Calculated properties

Task: estimate the hybrid DFT (HSE06) result for the (100) facet of NpAs2 [P4/nmm] (slab thickness = 3.9 Å).
Answer: magnetic moment per atom 1.13 μB/atom

Q: What does SCAN give for Ga4Zr4TiHf [P4/m]?
A: The magnetic moment per atom is 0.36 μB/atom.